Computed values

crystal & case & functional & remark & gas-phase electronic component of the free-energy barrier at 25 °C [kJ mol⁻¹] & continuum solvation component of the Gibbs free energy barrier at 25 °C [kJ mol⁻¹] & ZPE contribution to ΔG‡ at 25 °C [kJ mol⁻¹] & finite-temperature enthalpy correction to the Gibbs free energy barrier (without ZPVE) at 25 °C [kJ mol⁻¹] & entropy correction (-TΔS) to the Gibbs activation energy at 25 °C [kJ mol⁻¹] \\
\hline
aqueous cleavage of the Si-O bond of SiH2(SiH3)-OH (a cluster model of silicon) by F⁻ & associative pathway, 3 additional explicit waters, etchant concentration 1 mol/L & ωB97M-V/SMD//B3LYP-D4 & this method missed its lab check; rough, as its top isn't a saddle & -10.5 & 42.2 & 1.7 & -0.2 & 49.7 \\
aqueous cleavage of the Si-C bond of Si(OH)3-CH2OH (a cluster model of a low-k film, as made or after a plasma) by water & associative reaction in pure water with 3 more waters included explicitly & ωB97M-V/SMD//B3LYP-D4 & this method missed its lab check & 98.1 & 14.0 & 8.9 & -4.4 & 52.5 \\
the aqueous cleavage of the Si-O bond of Si(OSiH3)2(CH3)-OSiH3 (a cluster model of a low-k organosilicate) by HO2⁻ (keeping its O-O bond) & 3 further explicit waters, etchant at 1 mol/L, associative path & ωB97M-V/SMD//B3LYP-D4 & this method missed its lab check & -84.9 & 74.6 & 9.5 & -2.6 & 61.0 \\
Si–Ge bond-breaking reaction of the SiGe model cluster Si(GeH$_{3}$)(OH)$_{2}$-GeH$_{3}$ with HO$_{2}$⁻ (O–O bond retained) in water & associative pathway, 3 additional explicit waters, etchant concentration 1 mol/L & ωB97M-V/SMD//B3LYP-D4 & this method missed its lab check; ωB97M-V's barriers for Ge and SiGe are far above those from measured etch rates & 11.8 & 17.7 & 0.6 & -3.4 & 9.1 \\
NH$_{3}$-mediated Si–O bond scission in the SiO$_{2}$ model cluster Si(OSiH$_{3}$)F$_{2}$-OSiH$_{3}$ in water & associative pathway, 3 additional explicit waters, etchant concentration 1 mol/L & ωB97M-V/SMD//B3LYP-D4 & this method missed its lab check & 48.6 & 14.7 & -7.8 & -7.0 & 16.6 \\
H$_{3}$PO$_{4}$ attack on Si(OH)$_{3}$-OB(OH)$_{3}$⁻, a cluster representing borosilicate glass, with Si–O bond breaking in aqueous medium & associative pathway, 3 additional explicit waters, etchant concentration 1 mol/L & ωB97M-V/SMD//B3LYP-D4 & this method missed its lab check & 38.7 & 20.6 & -4.8 & -3.0 & 7.5 \\
aqueous cleavage of the Si-N bond of Si(NH2)3-NH2 (a cluster model of silicon nitride) by NH2OH (by its O) & associative pathway, 3 additional explicit waters, etchant concentration 1 mol/L & ωB97M-V/SMD//B3LYP-D4 & this method missed its lab check; ωB97M-V's Si-N barriers are far below those from measured etch rates & 30.7 & -22.5 & 5.0 & 0.1 & 50.0 \\
Si(CH$_{3}$)$_{3}$-OSiH$_{3}$ + H2O reaction (aqueous, HF-assisted, Si-O cleavage, low-k OSG cluster model) & microsolvated by 3 additional H2O, c(etchant) = 1 mol/L, direct path without an adduct & ωB97M-V/SMD//B3LYP-D4 & this method missed its lab check & 102.9 & -56.0 & 6.9 & -0.6 & 54.9 \\